Task: estimate the BLYP+D3(BJ) result for Cs4CdAs2 (R-3m).
Answer: θD from elastic constants 109.1 K

Task: estimate the MACE-MPA-0 (machine-learned potential) result for MoPt₃ (P6₃/mmc, hexagonal).
Answer: θD from elastic constants 325.4 K